Simulation summary

LAK on r2SCAN geometries predicts that the 60 Zn atoms in indium zinc oxide (amorphous, 1 In per 5 Zn) (defect-free, quenched sample 4) (remark: such values missed their lab check; a learned potential made the glass) has an average magnitude of the ⁶⁷Zn quadrupole coupling constant C_Q over all Zn atoms of 20.5 MHz, a ⁶⁷Zn QCC C_Q (mean magnitude over the 50 atoms with oxygen coordination number 4) of 21.0 MHz and a ⁶⁷Zn QCC C_Q (mean magnitude over the 9 atoms with oxygen coordination number 5) of 14.0 MHz.

LAK on r2SCAN geometries predicts that the 18 Zn atoms in amorphous In-Ga-Zn oxide (In:Ga:Zn = 1:2:1) (defect-free, quenched sample 6) (remark: such values missed their lab check; a learned potential made the glass) has an average magnitude of the ⁶⁷Zn quadrupole coupling constant C_Q over all Zn atoms of 22.1 MHz, a ⁶⁷Zn QCC C_Q (mean magnitude over the 13 atoms with oxygen coordination number 4) of 24.5 MHz and a ⁶⁷Zn QCC C_Q (mean magnitude over the 5 atoms with oxygen coordination number 5) of 16.1 MHz.